Simulation summary

FrCuCl2 (Cmcm) by r²SCAN+rVV10 -> CBM effective mass 0.32 m₀
Rb2HgAcF8 (rubidium mercury actinium fluoride) (P-1, #2) by r²SCAN -> CBM effective mass 26.00 m₀
UTa2OS6Cl6 (P-1, #2) by r²SCAN+rVV10 -> CBM effective mass 28.00 m₀
S (C2221, #20) by r²SCAN+rVV10 -> CBM effective mass 0.74 m₀
Li3Rh3GeO8 (R-3m) by r²SCAN -> CBM effective mass 1.10 m₀
Ca2HgAsP (Cmc21, #36) by r²SCAN -> CBM effective mass 0.19 m₀
NbVO4 (niobium vanadium oxide) (P21/c, #14) by r²SCAN+U -> CBM effective mass 3.80 m₀
Fr2AgScCl6 (francium silver scandium chloride) (Fm-3m, #225) by r²SCAN+rVV10 -> CBM effective mass 11.00 m₀